[r2SCAN+rVV10 with HSE06 band edges] chalcopyrite ZnSnSb2, H at an interstitial site: ε(+/-) − Ev = 0.34 eV, Ec − ε(+/-) = 0.23 eV
[r²SCAN] Ti3Sn (space group Cmcm), (0 0 1) face, outermost layer Ti3Sn, subsurface Ti3Sn: E_surf = 1.63 J/m2